First-principles data

| crystal | case | functional | remark | result |
|---|---|---|---|---|
| Mo(110)–amorphous Al2O3–Mo(110) junction with O added at an areal density of 6.2 nm⁻² | Mo atom (bonded to 3 O at 2.18 to 2.40 Å and 7 Mo at 2.63 to 3.29 Å; 3.1 Å from the defect's centre; in the electrode's outer plane) at La on Mo's site (0.6 Å outside the electrode's outer plane) in a stack | r2SCAN meta-GGA | one small model of the interface; the stack has a lower, rebuilt form | ground-state net Bader charge on the molybdenum atom 0.51 e |
| single interstitial Mo atom in a-TiSi2O6 | +2 charge state, average over supercells | r2SCAN meta-GGA | a learned potential made the glass | QTAIM charge of Mo at the transition state of migration 1.62 e; M_tot (migration transition state) 2 μ_B; distance from Mo to its nearest atom at the transition state of migration 1.98 angstrom; strain energy of the amorphous host at the migration saddle point 3.61 eV |
| OH-covered β-Ga2O3(010) (terminal hydroxyl density 5.8 nm⁻², bridging hydroxyl density 5.8 nm⁻²) | Mo atom (bonded to 6 F, and to O of the surface) of intact adsorbed MoF6, surface concentration Γ = 0.73 nm⁻² | r²SCAN on r²SCAN+rVV10 geometries | at best metastable, as a reacted form is lower; a bond of the surface opens; less sure, as electrons probably drifted into a level that the hole pulls down | Q_Bader of Mo (final state, incl. core-hole charge) 2.75 e; adsorbate Bader electron gain in the core-hole state (overstates charge transfer) 0.85 |